Within r²SCAN, the neutral point defect Vac(V) in Ti2V3Fe in R-3m (V-rich) is found to have a formation energy E_f of 2.82 eV.

Within r²SCAN, the neutral point defect V(O) in yavapaiite-type BaGe(PO4)2 (site 4i at 0.23 0 0.55, O-rich) is found to have a formation energy E_f of 4.49 eV.

Within r²SCAN, the neutral point defect V(Pd) in EuPdCd in Pnma (Pd-rich) is found to have a formation energy E_f of 1.53 eV.

The neutral point defect V(Cu) in copper(II) metaphosphate in C2/c (site 4e at 0 0.55 0.25, Cu-rich) was studied in r²SCAN, where its formation energy E_f equals 4.85 eV.

Within r²SCAN, the neutral point defect Vac(N) in V8N in P4_2/mnm (N-rich) is found to have a formation energy E_f of 3.74 eV.

Within r²SCAN, a neutral Mg vacancy in Sc4MgO in C2/c (Mg-rich) is found to have a formation energy E_f of 1.88 eV.

The neutral point defect V(O) in Gd2ZnO4 in C2/m (site 4i at 0.3 0 0.93, O-rich) was studied in r²SCAN, where its formation energy E_f equals 4.57 eV.

Within r2SCAN+rVV10, the neutral point defect V(Sr) in Sr4Bi2O in I4mm (site 4b at 0 0.5 0.16, Sr-rich) is found to have a formation energy E_f of 3.43 eV.

The neutral point defect V(In) in In4GeSb2Te in I-42m (In-rich) was studied in r2SCAN+rVV10, where its formation energy E_f equals 2.50 eV.

The neutral point defect V(Sn) in ottemannite tin sesquisulfide (site 4c at 0.02 0.25 0.17, Sn-rich) was studied in r2SCAN+rVV10, where its formation energy E_f equals 2.52 eV.

The neutral point defect Vac(Ba) in Ba2VN3 in Cmce (site 8f at 0 0.06 0.15, Ba-rich) was studied in r²SCAN, where its formation energy E_f equals 5.11 eV.

The neutral point defect V(O) in Ba4Ru3O10 in Cmce (site 8f at 0 0.23 0.35, O-rich) was studied in r²SCAN, where its formation energy E_f equals 3.56 eV.

The neutral point defect V(O) in strontium orthogermanate in P2_1/c (site 4e at 0.28 0.52 0.06, O-rich) was studied in r²SCAN, where its formation energy E_f equals 3.92 eV.

Within r²SCAN, a neutral Sc vacancy in ScRh3B in Pm-3m (Sc-rich) is found to have a formation energy E_f of 5.66 eV.

The neutral point defect V(Zn) in Cu2ZnO4 in Fd-3m (Zn-rich) was studied in r²SCAN, where its formation energy E_f equals 5.97 eV.

Within r²SCAN, the neutral point defect V(In) in ordered In1.5Ga0.5O3 in Ia-3 (In-rich) is found to have a formation energy E_f of 8.25 eV.

The neutral point defect V(Cr) in Sc2Cr4Si5 in Ibam (site 8g at 0 0.31 0.25, Cr-rich) was studied in r²SCAN, where its formation energy E_f equals 1.40 eV.

The neutral point defect V(Li) in KLiWO4·H2O in Pbca (Li-rich) was studied in r²SCAN, where its formation energy E_f equals 6.05 eV.

Within r²SCAN, the neutral point defect V(Ni) in Ni3Sn4 in R-3m (site 6c at 0 0 0.1, Ni-rich) is found to have a formation energy E_f of 1.00 eV.

Within r²SCAN, the neutral point defect V(Ti) in ordered Hf0.25Ti0.75O2 in P-1 (site 2i at 0.23 0.79 0.52, Ti-rich) is found to have a formation energy E_f of 13.10 eV.

The neutral point defect V(Te) in iridium ditelluride in C2/m (site 4i at 0.22 0 0.74, Te-rich) was studied in r²SCAN, where its formation energy E_f equals 2.60 eV.

Within r²SCAN, a neutral Ge vacancy in Fe6Ge5 in C2/m (site 4i at 0.15 0 0.11, Ge-rich) (remark: ends as Fe on Ge's site beside a vacancy of Fe) is found to have a formation energy E_f of 0.46 eV.

Within r²SCAN, the neutral point defect V(Ag) in BaAg2GeS4 in I-42m (Ag-rich) is found to have a formation energy E_f of 0.26 eV.

A neutral Gd vacancy in Gd3GaO6 in Cmc21 (site 8b at 0.19 0.39 0.05, Gd-rich) was studied in r²SCAN, where its formation energy E_f equals 12.90 eV.

Within r2SCAN+rVV10, the neutral point defect V(Tl) in Tl10Hg3Cl16 in I4/m (site 16i at 0.13 0.34 0.41, Tl-rich) is found to have a formation energy E_f of 2.76 eV.

A neutral Ti vacancy in Ti3ZnO in Cmcm (site 8f at 0 0.37 0.04, Ti-rich) was studied in r²SCAN, where its formation energy E_f equals 2.27 eV.

Within r2SCAN+U, the neutral point defect Vac(O) in SrVO3 in P2_1/m (site 2e at 0.52 0.25 0.12, O-rich) is found to have a formation energy E_f of 5.57 eV.

Within r²SCAN, the neutral point defect V(Sr) in SrIrO4 in C2/c (Sr-rich) is found to have a formation energy E_f of 8.60 eV.

Within r²SCAN, the neutral point defect V(Ga) in GaMo4Te4Se4 in F-43m (Ga-rich) is found to have a formation energy E_f of 1.57 eV.

The neutral point defect V(Mg) in güggenite (Cu2MgO3) (Mg-rich) was studied in r²SCAN, where its formation energy E_f equals 6.88 eV.

Within r²SCAN, the neutral point defect V(O) in orthorhombic calcium titanium oxide in Pnma (site 8d at 0.21 0.54 0.71, O-rich) is found to have a formation energy E_f of 5.68 eV.

The neutral point defect V(W) in mercury(II) tungstate in C2/c (W-rich) was studied in r²SCAN, where its formation energy E_f equals 12.35 eV.